An In atom (bonded to 5 O at 2.05 to 2.26 Å) (the lower in coupling of 2 such) in amorphous In-Ga-Zn-O (In:Ga:Zn = 2:1:1) (defect-free, melt-quenched sample 3) was studied in HSE06 on r²SCAN geometries (remark: such values missed their lab check, which had only other elements; a learned potential made the glass), where its ¹¹⁵In quadrupole coupling C_Q (eQV_zz/h) equals 181 MHz. Within HSE06 hybrid DFT, a titanium dopant on a tantalum site in tantalum(V) nitride (Ta3N5) (space group Cmcm, orthorhombic) (substitutional on Wyckoff letter c (multiplicity 4), nitrogen coordination number 6, mean neighbour distance 2.08 Å) (remark: less sure for a partly filled d or f shell; this method missed its lab check) is found to have a charge-state transition level (+3/-1) referenced to the VBM of 0.99 eV and a charge-state transition level (+3/-1) under the CBM of 1.28 eV.